KNbO₂F₂ [Pbcm, No. 57] | r²SCANh, of the electrons alone, at long wavelengths | index of refraction (n): 1.742 | Δn: 0.392
PbGeTe₂ [Pm, No. 6] | DFT-HSE06 | theoretical electronic band gap: 0.92 eV
Y₃Ru₃Ga intermetallic [Cmcm, No. 63] | DFT-r2SCAN | ΔE_f: -0.45 eV atom⁻¹
LiSbO2 [P21/c] | DD-RSH-CAM with spin-orbit coupling | theoretical lowest direct band-to-band transition energy minus band gap in DD-RSH-CAM: 0.18 eV
Ti6BN5 [C2/m] | a learned potential, on a structure that the potential relaxed and DFT didn't | MLIP-relaxed volume (no DFT relaxation): 9.65 Å3/atom | E_f (MLIP energy and geometry, not DFT-relaxed): -1.588 eV atom⁻¹ | MLIP energy above competing phases (MLIP-relaxed structure, no DFT relaxation): 76 meV/atom
cadmium zinc iodide (CdZn₂I₆) [Fdd2, No. 43] | r²SCAN+rVV10 | D_calc: 4.42 g cm⁻³ | ΔE vs. competing phases: 25 meV/atom | E_coh per atom: 2.15 eV atom⁻¹
Al2SnSb2 [Pnma] | HSE06+D3 | theoretical E_g (direct): 1.27 eV | theoretical band gap with SOC: 0.97 eV | D_calc: 4.73 g cm⁻³ | ΔE vs. competing phases: 39 meV/atom
vanadium gallium boride (V₃GaB₈) [P6̄m2, No. 187] | DFT-PBEsol | ΔE_f: -0.53 eV atom⁻¹
K3C4S [R-3m] | DFT-PBEsol | D_calc: 1.71 g cm⁻³ | ΔE vs. competing phases: 28 meV/atom | density of states at the Fermi level: 0.20 per eV per atom
Mg7B10O2 [R-3m] | DFT-r2SCAN | D_calc: 2.84 g cm⁻³ | ΔE vs. competing phases: 23 meV/atom | E_coh per atom: 4.93 eV atom⁻¹ | density of states at the Fermi level: 0.14 per eV per atom
lithium beryllium phosphide (LiBeP) [P6₃mc, No. 186] | DFT-HSE06 | theoretical electronic band gap: 2.15 eV
Li2Ag4PbBr8 [P-3m1] | r²SCAN+rVV10 | D_calc: 5.78 g cm⁻³ | ΔE vs. competing phases: 32 meV/atom | E_coh per atom: 2.93 eV atom⁻¹